DFT results

crystal, space group, case, functional, remark, result
Bi₂BaB₄O₁₀, P2₁/c, "point defect La_Ba, under the most favorable growth conditions for the defect", r2SCAN with HSE06 band edges, further charges may be stable, formation energy with Fermi level at valence band top (charge +1) -1.95 eV
Ba₅Ge₂Sb, I4/mcm, -, r²SCAN, -, formation energy -0.86 eV/atom